First-principles data

When PtVO4 in I41md (gap: HSE06, wavelength: 589, thickness: 500) is calculated with an independent-particle absorption spectrum (r2SCAN+U, shifted to HSE06's gap), the theoretical height of the onset of absorption above the band gap is 0.24 eV, the refractive index at 589 nm is 3.40 and the birefringence at 589 nm is 0.183.

When trigonal MgZnO2 in P3m1 is calculated with an independent-particle absorption spectrum (r2SCAN, shifted to HSE06's gap), the theoretical height of the onset of absorption above the band gap is 0.02 eV, the birefringence at 589 nm is 0.002 and the refractive index at 589 nm is 1.81.

When Sc2TiO5 in Cmc21 (gap: HSE06, wavelength: 589, thickness: 500) is calculated with an independent-particle absorption spectrum (r2SCAN, shifted to HSE06's gap), the theoretical height of the onset of absorption above the band gap is 0.06 eV, the refractive index at 589 nm is 2.06 and the birefringence at 589 nm is 0.044.

When rock-salt lead sulfide (gap: HSE06, wavelength: 248, thickness: 500) is calculated with an independent-particle absorption spectrum (r2SCAN, shifted to HSE06's gap), the theoretical height of the onset of absorption above the band gap is 0.16 eV, the refractive index at 248 nm is 1.39 and the birefringence at 248 nm is 0.000. Measurements on it find a refractive index of 4.29 (at 619.9 nm).

We ran r2SCAN meta-GGA on monoclinic Ag2HgSiSeS3 in Cm (gap: own, wavelength: 589, thickness: 500) and found that its theoretical height of the onset of absorption above the band gap is 0.27 eV, its theoretical Kane energy of the transition across the least direct gap is 1.02 eV, its refractive index at 589 nm is 2.86 and its birefringence at 589 nm is 0.149.

When orthorhombic Ag3TaTe2Se2 in Cmm2 is calculated with an independent-particle absorption spectrum (r2SCAN+rVV10, shifted to HSE06's gap), the theoretical height of the onset of absorption above the band gap is 0.54 eV, the birefringence at 589 nm is 0.148 and the refractive index at 589 nm is 2.91.

We ran an independent-particle absorption spectrum (r2SCAN, shifted to HSE06's gap) on TmMn2O5 in Pbam (gap: HSE06, wavelength: 365, thickness: 500) (remark: 4f levels left out) and found that its theoretical height of the onset of absorption above the band gap is 0.04 eV, its refractive index at 365 nm is 2.57 and its birefringence at 365 nm is 0.340.

We ran an independent-particle absorption spectrum (r2SCAN, shifted to HSE06's gap) on elpasolite Rb2KGaF6 and found that its theoretical height of the onset of absorption above the band gap is 0.39 eV, its birefringence at 589 nm is 0.000 and its refractive index at 589 nm is 1.43.

When LN-type zinc metastannate is calculated with an independent-particle absorption spectrum (r2SCAN, shifted to HSE06's gap), the theoretical height of the onset of absorption above the band gap is 0.58 eV, the birefringence at 589 nm is 0.034 and the refractive index at 589 nm is 2.02.

When tetragonal ZnBeTe2 in P-4m2 is calculated with an independent-particle absorption spectrum (r2SCAN+rVV10, shifted to HSE06's gap), the theoretical height of the onset of absorption above the band gap is 0.54 eV, the birefringence at 589 nm is 0.017 and the refractive index at 589 nm is 2.88.

We ran an independent-particle absorption spectrum (r2SCAN, shifted to HSE06's gap) on tetragonal K2HgSnTe4 in I-42m (gap: HSE06, wavelength: 589, thickness: 500) and found that its theoretical height of the onset of absorption above the band gap is 0.55 eV, its refractive index at 589 nm is 3.56 and its birefringence at 589 nm is 0.583.

We ran an independent-particle absorption spectrum (r2SCAN+rVV10, shifted to HSE06's gap) on Ag2CdSnTe3S in Cm and found that its theoretical height of the onset of absorption above the band gap is 0.05 eV, its birefringence at 589 nm is 0.772 and its refractive index at 589 nm is 3.14.

We ran an independent-particle absorption spectrum (r2SCAN+U, shifted to HSE06's gap) on triclinic Nd4Ni3MnO12 in P-1 (gap: HSE06, wavelength: 633, thickness: 200) (remark: 4f levels left out) and found that its theoretical height of the onset of absorption above the band gap is 0.25 eV, its refractive index at 633 nm is 2.24 and its birefringence at 633 nm is 0.564.

When monoclinic bismuth dioxide in C2/c is calculated with an independent-particle absorption spectrum (r2SCAN, shifted to HSE06's gap), the theoretical height of the onset of absorption above the band gap is 0.16 eV, the birefringence at 589 nm is 0.244 and the refractive index at 589 nm is 2.56.

We ran an independent-particle absorption spectrum (r2SCAN, shifted to G0W0's gap) on cubic Ga8SbAs7 in F-43m and found that its theoretical height of the onset of absorption above the band gap is 0.06 eV, its birefringence at 589 nm is 0.000 and its refractive index at 589 nm is 3.83.

We ran an independent-particle absorption spectrum (r2SCAN, shifted to HSE06's gap) on triclinic antimony oxysulfide in P-1 and found that its theoretical height of the onset of absorption above the band gap is 0.03 eV, its birefringence at 589 nm is 0.213 and its refractive index at 589 nm is 3.43. Measurements on it find a refractive index of 2.75 (kermesite, at 589 nm, anisotropic crystal).

When monoclinic Cu3TaTeSe2S in Cm is calculated with an independent-particle absorption spectrum (r2SCAN+rVV10, shifted to HSE06's gap), the theoretical height of the onset of absorption above the band gap is 0.63 eV, the birefringence at 589 nm is 0.156 and the refractive index at 589 nm is 3.01.

When tetragonal Cu2MgSiTe4 in I-42m is calculated with an independent-particle absorption spectrum (r2SCAN, shifted to HSE06's gap), the theoretical height of the onset of absorption above the band gap is 0.12 eV, the birefringence at 589 nm is 0.271 and the refractive index at 589 nm is 3.61.

We ran an independent-particle absorption spectrum (r2SCAN+U, shifted to HSE06's gap) on monoclinic Fe2O(PO4) in C2/c (gap: HSE06, wavelength: 589, thickness: 200) and found that its theoretical height of the onset of absorption above the band gap is 0.15 eV, its refractive index at 589 nm is 1.67 and its birefringence at 589 nm is 0.640.

We ran an independent-particle absorption spectrum (r2SCAN, shifted to HSE06's gap) on tetragonal KAg2AsO4 in I-42m (gap: HSE06, wavelength: 589, thickness: 500) and found that its theoretical height of the onset of absorption above the band gap is 1.01 eV, its refractive index at 589 nm is 1.93 and its birefringence at 589 nm is 0.037.

We ran an independent-particle absorption spectrum (r2SCAN+rVV10, shifted to HSE06's gap) on SiTeS in P21/c and found that its theoretical height of the onset of absorption above the band gap is 0.14 eV, its birefringence at 589 nm is 0.360 and its refractive index at 589 nm is 2.66.

When trigonal barium antimonate in P-31m (gap: HSE06, wavelength: 589, thickness: 500) is calculated with an independent-particle absorption spectrum (r2SCAN, shifted to HSE06's gap), the theoretical height of the onset of absorption above the band gap is 0.50 eV, the refractive index at 589 nm is 1.80 and the birefringence at 589 nm is 0.031.

When tetragonal AgIn5Se8 in P-42m is calculated with an independent-particle absorption spectrum (r2SCAN, shifted to HSE06's gap), the theoretical height of the onset of absorption above the band gap is 0.13 eV, the birefringence at 589 nm is 0.137 and the refractive index at 589 nm is 2.89.

We ran an independent-particle absorption spectrum (r2SCAN, shifted to HSE06's gap) on tetragonal Li2MgGeTe4 in I-42m and found that its theoretical height of the onset of absorption above the band gap is 0.30 eV, its birefringence at 589 nm is 0.128 and its refractive index at 589 nm is 2.97.